First-principles data

Q: What does r2SCAN give for the Si adatom on Ni/Si-terminated δ-Ni2Si(001) (ideal cut, lowest-energy termination) (remark: not checked against measurements; its lowest form is Ni vacancy plus Si adatom plus Ni adatom; this ideal face wouldn't be stable in equilibrium)?
A: The Vineyard attempt frequency (along [010]) is 14 THz and the magnitude of the saddle's imaginary frequency (along [010]) is 2.3 THz.

Task: estimate the r2SCAN result for Ti_ad on Si-terminated C54-TiSi$_{2}$(011) (top atoms shifted to the lowest form found in the cut's own cell, with a the shortest axis and c the longest) (remark: not checked against measurements; its lowest form is Si vacancy plus Si adatom plus Ti adatom; a lower path may exist; a lower form of the defect may exist; uses lower magnetic states in which it wasn't relaxed; this form of the face wouldn't be stable in equilibrium).
Answer: Vineyard attempt frequency (across [-100]) 86 THz and magnitude of the saddle's imaginary frequency (across [-100]) 4.0 THz